| crystal | symmetry | case | functional | remark | result |
|---|---|---|---|---|---|
| LaBiO2I2 | P4mm | sheet, 2 layers | r²SCAN+rVV10 | doubtful | electron affinity 5.35 eV |
| tetragonal Hf1 Nb1 O4 | P-4m2 | - | GGA-PBEsol | - | V/N 10.6 A^3/atom |
| cubic Mn1 Zn1 | Pm-3m | (1 1 0) face, d_slab = 6.2 Å | LDA | doubtful: it includes the strain energy of another functional's geometry | surface energy γ 1.99 J m⁻² |
| hexagonal Ge3 Si1 | P63mc | (10-10) face, 10.2 Å layer with hydrogen surface passivation | PBE+D3(BJ) | - | calculated lowest direct band-gap energy E_dir 0.834 eV |
| orthorhombic Ge1 Ni1 Pt1 Si1 | Pmn21 | - | GGA-PBE | doubtful: it includes the strain energy of another functional's geometry | E_form -0.44 eV per atom |
| trigonal C2 N2 Nb3 Zr1 | P3m1 | (11-20) face, d_slab = 6.1 Å | r²SCAN | - | D(E) averaged from about 0.2 eV below to about 0.2 eV above EF 0.450 states/eV per atom |
| cubic CsO4Cl | F-43m | neutral V_Cs center, 24-atom cell, chemical potentials of the pure elements | GGA-PBE | - | E_form 5.79 eV |
| monoclinic S3 Se5 Sn4 | Cm | - | MACE-MPA-0+D3(BJ) (machine-learned potential) | - | compression modulus 31 GPa |